First-principles data

At the r2SCAN meta-GGA level, orthorhombic Al2GeMn3 (space group Cmmm) shows an energy of formation of -0.2 eV/atom.
At the r2SCAN meta-GGA level, triclinic FO2V (space group P1) shows an energy of formation of -2.6 eV/atom.
According to r2SCAN+rVV10, Fr2YAgI6 (space group Fm-3m) has an energy of formation of -1.4 eV/atom.
At the r2SCAN+rVV10 level, monoclinic AcCa2PaSb4 (space group P2/m) shows an energy of formation of -1.1 eV/atom.